Simulation summary

With HSE06 on r2SCAN geometries, we obtain for an O atom (bonded to 1 Ga and 2 Zn; to 1 Ga and 3 Zn without the defect; 2.98 Å from the defect) at interstitial H (charge -1; as H on metal; nearest metals Ga at 1.6 Å, In at 2.1 Å, Zn at 2.6 Å, Zn at 3.2 Å and Zn at 3.3 Å) in amorphous InGaZnO4 (cooled at 3 K/ps) (remark: such values missed their lab check; a learned potential made the glass; usually not the lowest form at this charge; includes a lasting rearrangement of the glass) a ¹⁷O C_Q of 3.29 MHz.